crystal, case, theory, remark, result
"amorphous mixed oxide of indium, gallium and zinc in the atomic proportions 2:1:1", "O atom (bonded to 2 In and 2 Zn; 3.34 Å from the defect) at an O vacancy (charge 0; the missing O was bonded to 2 In and 2 Zn; nearest metals Zn at 1.6 Å, In at 1.9 Å, In at 2.2 Å, Zn at 2.4 Å and In at 3.5 Å)", LAK on r2SCAN geometries, such values missed their lab check; a learned potential made the glass, NQCC C_Q for ¹⁷O 1.40 MHz
"amorphous mixed oxide of indium, gallium and zinc in the atomic proportions 4:1:1", "O atom (bonded to 3 In and 1 Ga at 1.90 to 2.31 Å), sample 4, generated by quenching, no defect introduced", r2SCAN, such values missed their lab check; a learned potential made the glass, NQCC C_Q for ¹⁷O 2.29 MHz; EFG asymmetry parameter η 0.68
a-In-Zn-O (cation ratio In:Zn = 1:1), "O atom (bonded to 2 In and 3 Zn at 1.97 to 2.37 Å), sample 4, generated by quenching, no defect introduced", LAK on r2SCAN geometries, such values missed their lab check; a learned potential made the glass, NQCC C_Q for ¹⁷O -1.59 MHz
amorphous InGaZnO4 of low density (5.24 g/cm³), "O atom (bonded to 2 In and 1 Ga; 3.74 Å from the defect) at interstitial H (charge -1; as a hydroxyl; nearest metals In at 2.4 Å, In at 2.5 Å, Zn at 2.6 Å, Zn at 2.8 Å and Ga at 3.1 Å)", HSE06 on r2SCAN geometries, "such values missed their lab check; a learned potential made the glass; metals trap two of the electrons, and in HSE06 such forms are almost never as stable as charge +1; includes a lasting rearrangement of the glass", NQCC C_Q for ¹⁷O 6.16 MHz
"amorphous mixed oxide of indium, gallium and zinc in the atomic proportions 3:1:2", "O atom (bonded to 1 In and 3 Zn; 3.10 Å from the defect) at an O vacancy (charge +2; the missing O was bonded to 1 In, 1 Ga and 2 Zn; nearest metals Ga at 1.9 Å, In at 2.4 Å, Zn at 2.4 Å, Zn at 2.9 Å and Zn at 3.0 Å)", HSE06 on r2SCAN geometries, such values missed their lab check; a learned potential made the glass; includes a lasting rearrangement of the glass, NQCC C_Q for ¹⁷O -3.60 MHz
"amorphous mixed oxide of indium, gallium and zinc in the atomic proportions 1:1:4", "O atom (neighbours Zn at 1.96 Å (which has 4 O), Zn at 2.04 Å (5 O), In at 2.07 Å (5 O), Zn at 2.08 Å (4 O); 2.49 Å from the defect) at interstitial H (charge -1; as H on metal; nearest metals Ga at 1.5 Å, Ga at 2.3 Å, Zn at 2.5 Å, Zn at 3.0 Å and Ga at 3.1 Å)", r2SCAN, such values missed their lab check; a learned potential made the glass; usually not the lowest form at this charge, NQCC C_Q for ¹⁷O 3.86 MHz; EFG asymmetry parameter η 0.56
"amorphous mixed oxide of indium, gallium and zinc in the atomic proportions 3:1:1", "O atom (bonded to 2 In and 1 Zn; 3.52 Å from the defect) at an O vacancy holding one H (charge -1; as H on metal; the missing O was bonded to 2 In and 1 Zn; nearest metals Ga at 1.1 Å, Zn at 1.8 Å, Zn at 2.0 Å, In at 3.3 Å and Zn at 3.4 Å)", LAK on r2SCAN geometries, "such values missed their lab check; a learned potential made the glass; it may ionize in a larger cell; metals trap two of the electrons, and in HSE06 such forms are almost never as stable as charge +1", NQCC C_Q for ¹⁷O 4.08 MHz
"amorphous mixed oxide of indium, gallium and zinc in the atomic proportions 4:2:3", "O atom (bonded to 1 In and 3 Zn at 1.93 to 2.25 Å), sample 6, generated by quenching, no defect introduced", r2SCAN, "such values missed their lab check; a learned potential made the glass; the sign means little, as η is near 1", NQCC C_Q for ¹⁷O 2.16 MHz; EFG asymmetry parameter η 0.94
"amorphous mixed oxide of indium, gallium and zinc in the atomic proportions 1:2:1", "O atom (bonded to 1 In, 1 Ga and 1 Zn; 3.92 Å from the defect) at an O vacancy (charge +2; the missing O was bonded to 2 Ga and 1 Zn; nearest metals Zn at 2.2 Å, Ga at 2.3 Å, Ga at 2.3 Å, Ga at 3.0 Å and Ga at 3.2 Å)", r2SCAN, such values missed their lab check; a learned potential made the glass, NQCC C_Q for ¹⁷O 4.50 MHz; EFG asymmetry parameter η 0.36
amorphous In-Zn oxide (In:Zn = 1:3), "O atom (bonded to 2 In and 2 Zn; 2.66 Å from the defect) at interstitial H (charge +1; as a hydroxyl; nearest metals Zn at 2.3 Å, In at 2.5 Å, Zn at 2.7 Å, Zn at 2.7 Å and Zn at 2.8 Å)", LAK on r2SCAN geometries, such values missed their lab check; a learned potential made the glass; includes a lasting rearrangement of the glass, NQCC C_Q for ¹⁷O 1.73 MHz
"amorphous mixed oxide of indium, gallium and zinc in the atomic proportions 3:2:1", "O atom (bonded to 1 In, 2 Ga and 1 Zn at 1.95 to 2.31 Å), sample 2, generated by quenching, no defect introduced", HSE06 on r2SCAN geometries, such values missed their lab check; a learned potential made the glass, NQCC C_Q for ¹⁷O 3.24 MHz
"amorphous mixed oxide of indium, gallium and zinc in the atomic proportions 1:3:2", "O atom (bonded to 1 In, 2 Ga and 1 Zn at 1.88 to 2.30 Å), sample 3, generated by quenching, no defect introduced", HSE06 on r2SCAN geometries, such values missed their lab check; a learned potential made the glass, NQCC C_Q for ¹⁷O -2.02 MHz
a-In₂O₃, "O atom (bonded to 4 In at 2.10 to 2.31 Å), sample 3, generated by quenching, no defect introduced", HSE06 on r2SCAN geometries, such values missed their lab check; a learned potential made the glass, NQCC C_Q for ¹⁷O 1.61 MHz
"amorphous mixed oxide of indium, gallium and zinc in the atomic proportions 1:4:1", "O atom (bonded to 2 In and 1 Ga; 2.58 Å from the defect) at an O vacancy holding one H (charge +1; as H on metal; the missing O was bonded to 1 In and 2 Ga; nearest metals Ga at 1.7 Å, Ga at 1.9 Å, In at 2.2 Å, Ga at 3.4 Å and In at 3.4 Å)", LAK on r2SCAN geometries, such values missed their lab check; a learned potential made the glass, NQCC C_Q for ¹⁷O 4.81 MHz
a-In-Ga-O (cation ratio In:Ga = 1:1), "O atom (bonded to 1 In and 2 Ga at 1.83 to 2.13 Å), sample 1, generated by quenching, no defect introduced", r2SCAN with semicore states, such values missed their lab check; a learned potential made the glass, NQCC C_Q for ¹⁷O 4.39 MHz
amorphous In-Zn oxide (In:Zn = 1:2), "O atom (neighbours Zn at 1.95 Å (which has 4 O), Zn at 2.12 Å (5 O), In at 2.16 Å (5 O), In at 2.17 Å (5 O); 3.87 Å from the defect) at interstitial H (charge -1; as H on metal; nearest metals Zn at 1.6 Å, In at 2.0 Å, Zn at 2.3 Å, Zn at 2.8 Å and In at 3.3 Å)", HSE06 on r2SCAN geometries, such values missed their lab check; a learned potential made the glass; usually not the lowest form at this charge, NQCC C_Q for ¹⁷O 1.97 MHz; EFG asymmetry parameter η 0.34
"amorphous mixed oxide of indium, gallium and zinc in the atomic proportions 5:1:3", "O atom (bonded to 2 In, 1 Ga and 1 Zn at 1.90 to 2.23 Å), sample 4, generated by quenching, no defect introduced", HSE06 on r2SCAN geometries, such values missed their lab check; a learned potential made the glass, NQCC C_Q for ¹⁷O 2.26 MHz
"amorphous mixed oxide of indium, gallium and zinc in the atomic proportions 5:1:6", "O atom (bonded to 4 In and 1 Zn; 2.97 Å from the defect) at an O vacancy holding one H (charge +1; as H on metal; the missing O was bonded to 4 In; nearest metals In at 1.9 Å, In at 2.3 Å, In at 2.3 Å, In at 2.4 Å and In at 3.8 Å)", r2SCAN, such values missed their lab check; a learned potential made the glass, NQCC C_Q for ¹⁷O 1.16 MHz; EFG asymmetry parameter η 0.43
amorphous In-Ga-Zn oxide (In:Ga:Zn = 10:1:1), "O atom (bonded to 3 In at 2.07 to 2.17 Å), defect-free, quenched sample 3", r2SCAN with semicore states, such values missed their lab check; a learned potential made the glass, NQCC C_Q for ¹⁷O 6.39 MHz
a-In-Ga-O (cation ratio In:Ga = 3:1), "O atom (bonded to 3 In and 1 Ga; 2.76 Å from the defect) at interstitial H (charge -1; as a hydroxyl; nearest metals In at 2.7 Å, In at 2.7 Å, In at 2.7 Å, Ga at 2.8 Å and In at 3.2 Å)", HSE06 on r2SCAN geometries, "such values missed their lab check; a learned potential made the glass; metals trap two of the electrons, and in HSE06 such forms are almost never as stable as charge +1; includes a lasting rearrangement of the glass", NQCC C_Q for ¹⁷O 2.78 MHz
"amorphous mixed oxide of indium, gallium and zinc in the atomic proportions 1:1:2", "O atom (bonded to 2 Ga and 1 Zn at 1.84 to 1.97 Å) (the higher in coupling of 2 such), sample 5, generated by quenching, no defect introduced", r2SCAN with semicore states, such values missed their lab check; a learned potential made the glass, NQCC C_Q for ¹⁷O 4.23 MHz